Simulation summary

Calculations on Ru (elemental ruthenium) [P6$_3$/mmc] (constant hydrostatic P = −2 GPa, tension ∥ [2$\bar{1}$$\bar{1}$0], other σ$_{ij}$ relaxed, σ and ε referenced to the state under P alone) with r2SCAN yield a strain perpendicular to both the pulling direction and [0001] at 13.8% axial extension of -3.8 % and a strain perpendicular to both the pulling direction and [0001] at 15% axial extension of -4.3 %. With HSE06 on r2SCAN geometries, we obtain for an O atom (bonded to 1 In, 1 Ga and 1 Zn; to 1 In, 1 Ga and 2 Zn without the defect; 3.60 Å from the defect) at an O vacancy holding one H (charge +1; as H on metal; the missing O was bonded to 1 Ga and 2 Zn; nearest metals Zn at 1.9 Å, Zn at 2.1 Å, Ga at 2.1 Å, Zn at 2.8 Å and In at 3.3 Å) in am-InGaZnO$_4$ (remark: such values missed their lab check; a learned potential made the glass; includes a lasting rearrangement of the glass) a ¹⁷O C_Q of 5.76 MHz. Calculations on the gas-phase dissociation SnH3(NEt2) → SnH3 + NEt2 with ωB97M-V//ωB97X-D3(BJ) (remark: not checked against measurements) yield a bond dissociation energy at 0 K of 2.49 eV. Calculations on gaseous Si(SH)2⁻ (doublet, anion of: bis(sulfanyl)silicon) with ωB97X-D3(BJ) yield a central atom–ligand distance d(Si–S) of 2.256 angstrom and an angle subtended at Si by two S atoms of 97 degrees. Calculations on Ru(EtCp)2 adsorbed on Si0.5Ge0.5(100)-(2×1), with one H on each dimer atom (non-dissociative adsorption, θ = 0.82 nm⁻²) with rev-vdW-DF2//r2SCAN+rVV10 (remark: not checked against measurements; one random arrangement of the alloy) yield an energy of adsorption, negative when adsorption is favorable of -0.59 eV. Calculations on interstitial H near the interface of pseudomorphic Al0.25Ga0.75N on GaN(0001) (5.2 Å into the Al0.25Ga0.75N from interface 2, the N face, (000-1), of GaN against Al0.25Ga0.75N, bonded to 1 Ga + 1 N at charge +1, bonded to 3 Ga at charge -1) with HISS (remark: one site in one model; a metastable level in HSE06; the same calculation in HSE06 missed its lab check) yield an energy of the 0/-1 transition level relative to the valence-band edge of GaN of 2.27 eV. Calculations on a Ga atom (neighbours O at 1.83, 1.84, 1.85 and 1.89 Å; nearest metal Ga at 3.12 Å; 6.7 Å from the defect) at an O vacancy holding one H (charge 0; as H on metal; the missing O was bonded to 1 In, 1 Ga and 2 Zn; nearest metals Ga at 1.6 Å, Zn at 1.9 Å, In at 2.6 Å, Zn at 2.6 Å and Zn at 3.6 Å) in a-InGaZnO (In:Ga:Zn = 1:3:2) with LAK on r2SCAN geometries (remark: not checked against measurements; a learned potential made the glass; it may ionize in a larger cell; the isotropic part lacks core polarization; this form is never the stable one in HSE06) yield an A$_{iso}$(⁶⁹Ga) of 51.7 MHz, a ⁶⁹Ga principal HFCC (smallest in magnitude) of 50.2 MHz, an intermediate-magnitude principal value of the ⁶⁹Ga hyperfine tensor of 50.4 MHz and a principal ⁶⁹Ga hyperfine coupling constant of largest magnitude of 54.4 MHz. With LDA, we obtain for wurtzite-type GaN with calcium substituted on 33.3% and niobium on 16.7% of the cation sites (zero stress, one Ga$_{24}$Ca$_{16}$Nb$_8$N$_{48}$ special quasirandom structure (SQS), single-domain) (remark: the same calculation in r2SCAN+rVV10 missed its lab check; uncertain, as one strain is very soft; functionals disagree widely) a d$_{33}$ of 30.0 pm/V. With harmonic transition-state theory on rev-vdW-DF2, we obtain for *WOCl → *WCl + *O on t-WSi$_2$(112) (tetragonal phase, Si-terminated) (remark: this method missed its lab check on barriers; the surface itself rearranges; a much lower path may exist) a lg(k$_{rev}$/s⁻¹) at 300 °C, site-normalised, unit coverages of 2.2. With HSE06 on r2SCAN geometries, we obtain for an O atom (bonded to 2 Ga and 1 Zn; 3.46 Å from the defect) at an O vacancy holding two H (charge 0; as two H on metals; the missing O was bonded to 3 Ga; nearest metals Ga at 1.8 Å, Ga at 2.0 Å, Ga at 2.4 Å, Ga at 2.8 Å and Zn at 3.2 Å) in a-InGaZnO (In:Ga:Zn = 1:4:1) (remark: such values missed their lab check; a learned potential made the glass) a ¹⁷O C_Q of 5.18 MHz. Calculations on tetragonal (P42/nmc) HfO2 with La on 12.5% of the cation sites, Ce on 6.25% of the cation sites and compensating vacancies on 3.12% of the O sites (stress-free, one quasi-random Hf26La4Ce2O62 cell) with PBEsol (remark: the same calculation in r2SCAN+rVV10 missed its lab check; the tetragonal cell is distorted, and is tetragonal only on average; the cell is held, and may deform if free) yield a mean static relative permittivity at constant strain of 29.1, a lowest eigenvalue of the clamped static dielectric tensor of 26.2, an intermediate principal component of the static permittivity tensor (clamped) of 30.0 and a highest principal component of the static clamped-strain permittivity of 31.1. Calculations on the gas-phase reaction Sn(iPr-amd)2 + H2O → Sn(OH)(iPr-amd) + HiPr-amd (iPr-amd: N,N'-diisopropylacetamidinato) with PBE0-D3(BJ)//ωB97M-V (remark: not checked against measurements; the saddle lies below the separated products; the reactants first form a complex; the barrier from the reactants' complex may be much higher) yield a single-step enthalpy barrier at 298 K from separated reactants of -8.9 kJ/mol. Calculations on the gas-phase ion-pair formation e⁻ + SiF(NMe2) → SiF⁺ + NMe2⁻ + e⁻ with ωB97M-V//ωB97X-D3(BJ) (remark: not checked against measurements) yield a thermodynamic threshold energy at 0 K of 10.90 eV. Calculations on Ti(HN(CH3)2)(N(CH3)2)(NH2) adsorbed on N/Ti-terminated TiN(100) with RPBE//rev-vdW-DF2 (remark: the same calculation in rev-vdW-DF2 missed its lab check) yield an energy of formation from Ti(s), CH$_4$(g), NH$_3$(g) and H$_2$(g) of 3.68 eV. Calculations on m-HfO$_2$ (space group P21/c) with substitutional La at 6.25% and Y at 6.25% of cation sites plus charge-compensating vacancies at 3.12% of O sites (fully relaxed, single Hf$_{28}$La$_2$Y$_2$O$_{62}$ SQS) with r2SCAN+rVV10 yield an average Bader charge of La of 2.14 e, an average Bader charge of Hf of 2.71 e, an average Bader charge of Y of 2.25 e and an average Bader charge of O of -1.37 e. Calculations on the EI fragmentation PN + e⁻ → N⁺ + P + 2e⁻ in the gas phase (parent molecule: phosphorus mononitride) with CCSD(T)//ωB97X-D3(BJ) (remark: not checked against measurements) yield a thermodynamic threshold energy at 0 K of 20.57 eV. With r2SCAN, we obtain for Sn_Ga with added F near the a-Al$_2$O$_3$/a-InGaZnO$_4$ interface (z = 6.9 Å into amorphous InGaZnO$_4$, with z = 0 at interface 1) (remark: one site in one model; includes a wider rearrangement of the stack; not checked against measurements) a ΔE$_{pass}$ relative to F$_2$ molecules, E$_F$ at mid-gap of a-InGaZnO$_4$ (negative = exothermic) of -2.23 eV and an E$_{reaction}$ (passivation by HF, −1/2 H$_2$) at E$_F$ = E$_{midgap}$ of a-InGaZnO$_4$, negative for exothermic of 0.58 eV. Calculations on atomic Ni adsorbed on Al/Ni-terminated NiAl(110) precovered with 7.5 AlCl per nm² (0.94 nm² of surface per periodic cell) with optB88-vdW//rev-vdW-DF2 (remark: the same calculation in rev-vdW-DF2 missed its lab check on clean surfaces) yield a formation energy with solid elemental Ni as reference of -0.56 eV and a shift in adsorption energy vs. the clean surface (positive if weaker) of -1.48 eV. With r2SCAN ΔSCF, we obtain for F on O's site next to S on O's site in alpha-quartz SiO2 [P3221] (charge -1, atom: S with 2 Si at 2.03 to 2.30 Å and 1 O at 2.62 Å, part of the defect) (remark: such values missed their lab check, which had only other elements) a S 2p core-level binding energy shift relative to substitutional S on the O site in charge state 0 of -2.15 eV, an initial-state S 2p binding-energy shift with respect to the S_O defect with charge 0 of -1.88 eV and a final-state relaxation contribution to the S 2p BE shift (reference: S on the O sublattice at charge 0) of -0.27 eV. With a collision-limit estimate on PBE0-D3(BJ), we obtain for the gas-phase reaction GeH3(OH) → GeH3 + OH (remark: not checked against measurements) an upper limit of log10 k∞ (k∞ in s⁻¹) at 200 °C of -26.9, an upper limit of log10 k∞ (k∞ in s⁻¹) at 300 °C of -19.2 and an upper limit of log10 k∞ (k∞ in s⁻¹) at 400 °C of -13.8. Calculations on PtOF$_2$⁺ → F⁺ + PtOF in the gas phase with ωB97M-V//ωB97X-D3(BJ) (remark: not checked against measurements; a ground state's spin is unsure) yield a D(0 K) of 8.95 eV. Calculations on the band of the bend of H bonded to Ge and Si (mixed with the bend of SiH bonded to three Si; the lower in wavenumber of 2 such; one mode per cell) at the reacting site after the step GeH3* → GeH* + H2(g) (at two bonded surface atoms (Si-GeH3 and Si-H)) on otherwise H-passivated (110) surface of Si (cell covering 1.3 square nanometres) with rev-vdW-DF2 (remark: the product may have lower forms) yield a harmonic vibrational frequency of 618 1/cm. With PBE0-D3(BJ)//ωB97X-D3(BJ), we obtain for CH₂=CHCN → CH₂CCN + H (gas phase) (parent molecule: acrylonitrile) (remark: not checked against measurements) a bond dissociation energy at 0 K of 4.26 eV. With LDA, we obtain for polar orthorhombic (Pca21) Hf0.5Zr0.5O2 with Zn on 3.12% of the cation sites and compensating vacancies on 1.56% of the O sites (stress-free, one quasi-random Zr16Hf15ZnO63 cell, lowest unconstrained path found for polarization reversal in 32 formula units) (remark: not checked against measurements) an activation barrier for ferroelectric switching of 33.0 meV per formula unit. Calculations on the intermediate in the aqueous cleavage of the Si-O bond of Si(OCH3)2(CH2OC(O)(CH2CH2CH3))-OCH3 by OH⁻ (3 further explicit waters, etchant at 1 mol/L, associative path; at this point: adduct) with B3LYP-D4/C-PCM yield a Si-O bond distance (bond to the leaving group) of 1.769 angstrom. Calculations on an H atom (neighbours In at 1.94 Å (which has 4 O), In at 1.96 Å (5 O); nearest O at 2.64 and 2.67 Å) at an O vacancy holding two H (charge +2; as one H on metal and a hydroxyl; the missing O was bonded to 4 In; nearest metals In at 2.0 Å, In at 2.1 Å, In at 2.7 Å, In at 2.8 Å and In at 3.8 Å) in am-In$_2$O$_3$ with HSE06 on r2SCAN geometries (remark: such values missed their lab check, which had only other elements; a learned potential made the glass) yield a quadrupolar coupling C_Q(²H) of 0.054 MHz and an EFG asymmetry parameter η of 0.21. Calculations on a Zn atom (bonded to 4 O at 1.93 to 2.00 Å) in a-InGaZnO (In:Ga:Zn = 1:1:4) (melt-quench model no. 1, without defects) with r2SCAN (remark: such values missed their lab check; a learned potential made the glass) yield a ⁶⁷Zn quadrupole coupling constant (C_Q) of 14.3 MHz and an EFG asymmetry parameter η of 0.59. Calculations on Ga,Ta-codoped polar orthorhombic Hf$_{0.5}$Zr$_{0.5}$O$_2$ (Pca2₁) with 12.5% Ga and 12.5% Ta on the cation sites (0 GPa, Hf$_{12}$Zr$_{12}$Ga$_4$Ta$_4$O$_{64}$ quasirandom supercell, single configuration, single domain, 1-axis on the long axis, 3-axis on the polarization vector as defined from cubic fluorite) with LDA (remark: not checked against measurements) yield an elastic stiffness constant C$_{44}$ of 75 GPa, an elastic stiffness constant C$_{55}$ of 77 GPa and an elastic stiffness constant C$_{66}$ of 112 GPa. Calculations on the reaction Pt(CH3C(O)CHC(CH2)O)* → Pt* + CH3C(O)CHC(CH2)O* on Si-terminated PtSi(011) (axes b < a < c) with harmonic transition-state theory on r2SCAN+rVV10//rev-vdW-DF2 (remark: the same calculation in rev-vdW-DF2 missed its lab check on barriers) yield a log₁₀ of the forward rate constant k$_f$ (s⁻¹) at 200 °C of 9.0, a log₁₀ of the forward rate constant k$_f$ (s⁻¹) at 300 °C of 9.6, a log₁₀ of the forward rate constant k$_f$ (s⁻¹) at 400 °C of 10.0 and a lg(k$_{rev}$/s⁻¹) at 300 °C, site-normalised, unit coverages of 8.9. With HSE06, we obtain for interstitial copper (Cu$_{i}$) in β-gallium sesquioxide (remark: a lower state may be missing; this method missed its lab check) a q$_{min}$ (lowest stable charge state) of 0.00 e. With LAK + Landauer transport, we obtain for the (11$\bar{2}$1)[1$\bar{1}$00] symmetric tilt GB in hcp Ti (remark: the same calculation in r2SCAN missed its lab check; a lower structure may exist) a resistance–area product (RA) of 2.55 fΩ m², an average electron reflection coefficient of 60.3 % and a G/A (Landauer) of 0.2359 ×10¹⁵ S/m². Calculations on F on O's site in amorphous Ga-Zn oxide (Ga:Zn = 5:1) (at an O site originally bonded to Ga at 1.85 Å, Ga at 1.86 Å, Ga at 1.96 Å, Fermi level at the conduction band minimum, against ½F2 and ½O2) with HSE06 (relaxed in HSE06) (remark: a learned potential made the glass; not checked against measurements; one site in one model; may include the glass's own relaxation) yield a formation energy at charge +1 of 0.25 eV and a formation energy at charge -1 of 0.52 eV.